First-principles data

At the DFT-r2SCAN level, cesium hexafluoroscandate (P4/mnc, No. 128) shows an ε_elec from r2SCAN of 2.23.

According to DFT-r2SCAN, double perovskite barium indium niobate has an ε_elec from r2SCAN of 4.53.

At the DFT-r2SCAN level, YCuOSe (P4/nmm) shows an ε_elec from r2SCAN of 7.00.

At the DFT-r2SCAN level, CsNb3O8 (P2_1/m, No. 11) shows an ε_elec from r2SCAN of 3.48.

At the DFT-r2SCAN level, BaYF5 (C2/c, No. 15) shows an ε_elec from r2SCAN of 2.43.

At the DFT-r2SCAN level, Cu4Mo5O17 (P-1, No. 2) shows an ε_elec from r2SCAN of 8.89.

At the DFT-r2SCAN level, Cd3SbO4(BO3) (Pna2_1, No. 33) shows an ε_elec from r2SCAN of 3.81.

At the DFT-r2SCAN level, pyrargyrite silver thioantimonite shows an ε_elec from r2SCAN of 8.50.

According to DFT-r2SCAN, ordered CuIn0.5Al0.5Se0.5S1.5 (P1, No. 1) has an ε_elec from r2SCAN of 7.28.

According to DFT-r2SCAN, Ca7CdNb16O32 (Cm, No. 8) has an ε_elec from r2SCAN of 8.08.

According to DFT-r2SCAN, Zr2TiO6 (P42/mnm) has an ε_elec from r2SCAN of 5.34.

At the DFT-r2SCAN level, Rb2Ga2B2P4O16(OH)2 (P-1, No. 2) shows an ε_elec from r2SCAN of 2.62.

At the DFT-r2SCAN level, Ca2NbO4Br (Pbcm, No. 57) shows an ε_elec from r2SCAN of 3.50.

According to DFT-r2SCAN, Ag2HgSnSe3S (P1, No. 1) has an ε_elec from r2SCAN of 9.26.

At the DFT-r2SCAN level, defect chalcopyrite zinc thiogallate shows an ε_elec from r2SCAN of 5.51.

According to DFT-r2SCAN, Ba3Al3N5 (P-1, No. 2) has an ε_elec from r2SCAN of 5.68.

According to DFT-r2SCAN, AsSe2 (C2) has an ε_elec from r2SCAN of 10.05.

At the DFT-r2SCAN level, Ag2HgGeSe2S2 (C2, No. 5) shows an ε_elec from r2SCAN of 8.66.

According to DFT-r2SCAN, wolframite-type magnesium tungsten oxide (P2/c, No. 13) has an ε_elec from r2SCAN of 4.06.

At the DFT-r2SCAN level, CaGe3S4 (Pm, No. 6) shows an ε_elec from r2SCAN of 11.44.

At the DFT-r2SCAN level, K2NiF4-type Ba2ZrO4 shows an ε_elec from r2SCAN of 4.15.

At the DFT-r2SCAN level, Tl4Mo5O17 (P-1, No. 2) shows an ε_elec from r2SCAN of 4.27.

According to DFT-r2SCAN, PmHO (R-3m, No. 166) has an ε_elec from r2SCAN of 4.49.

At the DFT-r2SCAN level, SbSiTe3 (R-3, No. 148) shows an ε_elec from r2SCAN of 19.38.

At the DFT-r2SCAN level, AlGeTe (R-3m, No. 166) shows an ε_elec from r2SCAN of 8.97.

At the DFT-r2SCAN level, strontium tellurate (Pbcn, No. 60) shows an ε_elec from r2SCAN of 3.14.

According to DFT-r2SCAN, Ca3Al2P4 (C2/c, No. 15) has an ε_elec from r2SCAN of 7.72.

According to DFT-r2SCAN, KAlSb4 (Pnma, No. 62) has an ε_elec from r2SCAN of 11.21.

According to DFT-r2SCAN, YSc2N3 (P-3m1, No. 164) has an ε_elec from r2SCAN of 10.20.

At the DFT-r2SCAN level, Ba16TiSn7S32 (P1, No. 1) shows an ε_elec from r2SCAN of 4.96.

At the DFT-r2SCAN level, Na2In2SiS6 (Cc) shows an ε_elec from r2SCAN of 4.16.

According to DFT-r2SCAN, ordered CdTe0.75Se0.25 (Pmm2, No. 25) has an ε_elec from r2SCAN of 7.32.